First-principles data

When Sc2InAl2N5 in C2/m is calculated with DFT-LDA, the harmonic average of the effective mass of holes over crystal directions is 0.594 m0.

When AlCl3 in Pm-3m is calculated with DFT (PBEsol) (remark: doubtful), the harmonic average of the effective mass of holes over crystal directions is 1.029 m0.

When NaAgCo₂O₄ in P-1, #2 is calculated with r2SCAN meta-GGA (remark: doubtful), the harmonic average of the effective mass of holes over crystal directions is 3.873 m0.

When a nanosheet of WMoS₂Te₂ in Cm, #8 (1L) is calculated with rev-vdW-DF2, the harmonic average of the effective mass of holes over crystal directions is 0.579 m0.

We ran rSCAN on ScInN₂ in P4/mmm, #123 (remark: doubtful) and found that its harmonic average of the effective mass of holes over crystal directions is 0.526 m0.

When a nanosheet of BiSbSeTe₂ is calculated with PBE+D3(BJ), the harmonic average of the effective mass of holes over crystal directions is 0.568 m0.

When Mg₈TeS₃Se₄ in R-3m, #166 is calculated with mBJ, the harmonic average of the effective mass of holes over crystal directions is 0.463 m0.

When a nanosheet of β-InSe (2-layer stack) is calculated with PBEsol+D3 (remark: doubtful), the harmonic average of the effective mass of holes over crystal directions is 1.632 m0.

We ran PBEsol+D3(BJ) on a sheet of AlSe in C2/m (4 layers) and found that its harmonic average of the effective mass of holes over crystal directions is 0.868 m0.

When In₂GaAlO₆ in Cm, #8 is calculated with DFT (PBE) (remark: doubtful), the harmonic average of the effective mass of holes over crystal directions is 0.795 m0.

When GaAuS₃ in Cc, #9 is calculated with DFT (PBE) (remark: doubtful), the harmonic average of the effective mass of holes over crystal directions is 1.162 m0.

When NbMoReS6 in Cm is calculated with PBE+D3(BJ), the harmonic average of the effective mass of holes over crystal directions is 0.779 m0.

We ran rev-vdW-DF2 on a nanosheet of SnO₂ in P6₃mc, #186 (2-layer stack) and found that its harmonic average of the effective mass of holes over crystal directions is 4.974 m0.

When BaSnF4 in P4/nmm is calculated with PBE+D3(BJ) (remark: doubtful), the harmonic average of the effective mass of holes over crystal directions is 2.145 m0.

We ran DFT (PBEsol) on HfTiZr₂O₈ in P-1, #2 and found that its harmonic average of the effective mass of holes over crystal directions is 2.178 m0 and its highest zone-center phonon frequency of the computed cell is 784.7 cm-1.

When Sc₃GaAl₄N₈ in R-3m, #166 is calculated with DFT (PBEsol), the harmonic average of the effective mass of holes over crystal directions is 0.424 m0.